Calculated properties

With r²SCAN, we obtain for polonium dioxide (Fm-3m) an enthalpy of formation of -1.0 eV/atom. Measurements on it find a formation enthalpy of -60 kcal/mol, or -0.867 eV/atom (298 K). With r²SCAN, we obtain for MnFe2Ga3 (P4/mmm) an enthalpy of formation of -0.1 eV/atom. Calculations on Fe2Co2Ge (R-3m) with r²SCAN yield an enthalpy of formation of -0.2 eV/atom. With r²SCAN, we obtain for TaNi9Sb2 (P4/mmm) an enthalpy of formation of -0.2 eV/atom.